Calculated properties

According to DFT-r2SCAN, the (10-11) surface of Hf3Ti2Al3 [P63/mcm] has a surface energy per unit area of 2.09 J/m2.

According to DFT-r2SCAN, MnIrO4 [I41md] has a total magnetic moment per atom of 0.00 μB per atom.

At the r2SCAN+U level, monoclinic BaMn2Ru4O11 [Cc, no. 9] (remark: the magnetic order is undecided) shows a total magnetic moment per atom of 0.00 μB per atom.

At the r2SCAN+rVV10 level, monoclinic BiZnO2Cl [P21/m, no. 11] shows a total magnetic moment per atom of 0.00 μB per atom.